First-principles data

Formula  Space group  Functional  Result
Ta3TiC  Pm, monoclinic  PBEsol  total magnetic moment per atom 0.0 Bohr magnetons per atom
NiZn3O4  Cm, monoclinic  r2SCAN+U  bulk modulus B 131 GPa